DFT results

trigonal ZrPdTe$_4$ [#164]
functional: rev-vdW-DF2
E$_{form}$: -0.6 eV atom⁻¹

tetragonal In$_3$GaTe$_4$ [#97]
functional: r2SCAN
E$_{form}$: -0.3 eV atom⁻¹

PtNi2PdGe2Si2 [Pm]
functional: PBE
remark: doubtful: it includes the strain energy of another functional's geometry
E$_{form}$: -0.4 eV atom⁻¹

Sc2GaN3 [I4/mmm]
functional: PET-OMat-S (machine-learned potential)
E$_{form}$: -1.3 eV atom⁻¹